Simulation summary

orthorhombic ZrSb in Cmcm, orthorhombic
functional: r²SCAN
theoretical density: 7.43 g cm⁻³
E_compound − E_competing phases: -47 meV atom⁻¹
cohesive energy: 4.92 eV/atom
electronic DOS g(EF): 0.62 per eV per atom

ZnAlAsS in R3m
functional: HSE06
theoretical minimum direct energy gap: 2.30 eV
theoretical band gap in the presence of spin-orbit coupling: 2.20 eV

cubic Hg27TeS26 (110) in F-43m, cubic
functional: r²SCAN
γ_surf: 0.2 J/m2

rhombohedral Th3Pd4 (14-50) in R-3, rhombohedral
functional: r²SCAN+rVV10
γ_surf: 1.5 J/m2

monoclinic Ti5Nb2Mo5 (010) in C2/m, monoclinic
functional: r²SCAN
electron work function: 4.5 eV

ZnAl2Se2S2 in C2
functional: HSE06
theoretical minimum direct energy gap: 3.62 eV
theoretical band gap in the presence of spin-orbit coupling: 3.54 eV

orthorhombic ordered CdTe0.25Se0.75 in Pmm2, orthorhombic
functional: r²SCAN+rVV10
ΔHf: -0.7 eV/atom

trigonal ZrTaN in P3m1, trigonal
functional: r²SCAN
theoretical density: 10.81 g cm⁻³
E_compound − E_competing phases: 139 meV atom⁻¹
cohesive energy: 7.31 eV/atom
electronic DOS g(EF): 0.22 per eV per atom